- Si vacancy near the SiO2/4H-SiC interface, with SiO2 on both polar faces, 0.7 Å into the 4H-SiC from interface 1, the Si face, (0001), of 4H-SiC against SiO2, at a site bonded to 3 C + 1 O: DFT-HSE06 (remark: one site in one model; the defect moves or rebonds away from this site; includes a wider rearrangement of the stack; this method missed its lab check; includes rebonding) vertical level above valence band of 4H-SiC (charge +2 to +1) 1.93 eV, relaxation energy after the vertical transition (charge +2 to +1) 0.76 eV, vertical level above valence band of 4H-SiC (charge +1 to +2) -0.04 eV, relaxation energy after the vertical transition (charge +1 to +2) 1.22 eV, mass-weighted displacement ΔQ between the charge states (+2/+1) 12.2 amu^½ Å